Formula & Space group & Case & Functional & Remark & Result \\
\hline
cesium lanthanum telluride (CsLaTe$_{2}$) & R$\bar{3}$m, #166 & (11$\bar{2}$0) face, 11.7 Å slab & PBEsol & - & surface energy 0.45 J/m² \\
lanthanum lutetium iridium telluride (LaLu$_{5}$IrTe$_{2}$) & Amm2, #38 & - & r²SCAN & - & formation energy -0.86 eV per atom \\
PtPd2Cu & Cmcm & (001) surface, 9.6 Å film & r²SCAN & - & surface energy 1.79 J/m² \\
AgNiTe2 & R-3m & - & r²SCAN & - & lattice constant a 3.811 Å; lattice constant c 20.69 Å \\
lithium cadmium aluminum selenide (LiCd$_{2}$AlSe$_{4}$) & I$\bar{4}$, #82 & neutral antisite Li on the Cd sublattice (site 2 of 2), 40-atom supercell & HSE06 & doubtful: the run may have ended in a false, metastable or unconverged electronic or spin state & calculated widest gap near the Fermi level 2.792 eV; calculated gap between filled and empty levels 0.000 eV \\
Cs$_{4}$TeHI & I4mm, #107 & (100) face, 14.1 Å slab & HSE06 & - & calculated smallest direct gap 1.655 eV \\
Sr$_{2}$H$_{3}$NO$_{6}$ & P$\bar{6}$2m, #189 & Si-for-N substitution, dopant: Si, 25% & PBEsol & - & net spin moment of the cell 1 μB; largest spin moment on one atom 0.059 μB \\
MnTiVSe4 & P1 & - & sX-LDA & - & calculated widest gap near the Fermi level 0.844 eV; calculated gap between filled and empty levels 0.844 eV; largest spin moment on one atom 4.664 μB \\
scheelite scandium vanadate & - & (001) face, 5.3 Å slab & r²SCAN & - & electron affinity 4.84 eV \\
Lu$_{4}$SiCCl$_{4}$ & P2/m, #10 & - & rev-vdW-DF2 & - & density 6.624 g/cm³; mean distance to the nearest neighbour 2.600 Å; lattice constant a 6.636 Å; lattice constant b 3.650 Å; lattice constant c 9.420 Å; β of the conventional cell 104.3 ° \\
Ti3V2N4 & C2/m & (001) surface, 12.4 Å film & BEEF-vdW & - & work function 4.05 eV \\
cesium beryllium phosphide (Cs$_{4}$BeP$_{2}$) & R$\bar{3}$m, #166 & (10$\bar{1}$0) face, 8.6 Å slab & LDA & doubtful: it includes the strain energy of another functional's geometry & surface energy 0.35 J/m² \\
CuZnGaS3 & Cm & - & r2SCAN+D4 & - & formation energy -0.84 eV per atom \\
MnTe2S6 & C2/m & sheet, 1 layer & HSEsol & - & electron affinity 5.72 eV \\
intermetallic SrCaNi$_{4}$Sn$_{2}$ & P$\bar{6}$m2, #187 & Zn-for-Sn substitution, dopant: Zn, 12.5% & HSE06 & - & density of states within about 0.4 eV of the Fermi level 0.466 states/eV per atom \\
hafnium zirconium titanium nitride (HfZrTiN$_{2}$) & Cm, #8 & - & r²SCAN & - & mean distance from Zr to its 4 nearest neighbours 2.282 Å; mean distance from Hf to its 4 nearest neighbours 2.264 Å \\